First-principles data

Calculations on tetragonal Ag₂Cu₂TiTe₄ (space group I4̄2m, no. 121) with HSE06 yield an E_f of -0.4 eV/atom.

With RPA@PBEsol, we obtain for tetragonal Ni₅Al₄Si (space group P4/mmm, no. 123) (remark: doubtful: it includes the strain energy of another functional's geometry) an E_f of -0.5 eV/atom.